Au-Al compound Au4Al [I4/m] / HSE / calculated band gap: 0.00 eV [experiment: Au4Al (P213): band gap 0 eV (a metal, no gap)]
Mo-Au compound MoAu5 [Amm2] / PBEsol+DMFT / calculated band gap: 0.00 eV
Mo-Ir compound MoIr, (110) surface slab, slab thickness ca. 10 Å, Miller indices {100} referred to the underlying cubic lattice / vdW-DF3-opt2 / calculated band gap: 0.00 eV
VH4O2I2 [C2/m] / MS-B86bl / calculated band gap: 1.86 eV
AlGa4Sb3Se3 [Pmm2] / r²SCAN / calculated band gap: 0.65 eV
TaTi3Si4 [Cmc21] / HSE / calculated band gap: 0.00 eV
Ga4NAsPSb [C2] / HSE / calculated band gap: 1.37 eV
Ca2Ir2Ga [Immm] / GGA-PBEsol / calculated band gap: 0.00 eV
ordered CdSn0.5Ge0.5As2 (100) surface [I-42m], thickness t = 14.7 Å / HSE / calculated band gap: 0.41 eV
SrCa2Zn2Ga2 [R-3m], (11-20) surface, 9.0 Å film / LDA / calculated band gap: 0.00 eV
AuSn2Sb (gold tin antimonide) [R-3m], (10-10)-oriented surface, thickness t = 7.3 Å / GGA-PBEsol / calculated band gap: 0.00 eV
Cu2HfS3 (copper hafnium sulfide) [P21/m] / HSE / calculated band gap: 1.51 eV
PrMn2Ge2 (praseodymium manganese germanide) [I4/mmm] / mBEEF / calculated band gap: 0.00 eV
Ru2ZnO6 (ruthenium zinc oxide) [P42/mnm], (001)-oriented surface, thickness t = 9.1 Å / HSE / calculated band gap: 0.00 eV
Cd2ZnS2Te (010) surface [Cm], thickness t = 8.3 Å / r²SCAN / calculated band gap: 2.17 eV
Y4Ru3Ni [I4/mmm], (100) surface, 7.1 Å film / HISS / calculated band gap: 0.00 eV